First-principles data

TiCr2 (space group Fd-3m), at 4 GPa | WC | density of states within about 0.2 eV of the Fermi energy: 0.539 states/eV per atom
orthorhombic Pd5Ni4 (space group Immm) | PBEsol | density of states within about 0.2 eV of the Fermi energy: 1.607 states/eV per atom | spin polarisation in the vicinity of the Fermi level: -74.78 % | largest on-site spin moment: 0.799 Bohr magnetons
hexagonal TiAl2 (space group P6422) | r²SCAN+SOC | density of states within about 0.2 eV of the Fermi energy: 1.139 states/eV per atom
hexagonal ZrNi2Si (space group P63/mmc) | MS-PBEl (remark: doubtful: the differences between the cells may be largely numerical noise or rounding) | density of states within about 0.2 eV of the Fermi energy: 0.690 states/eV per atom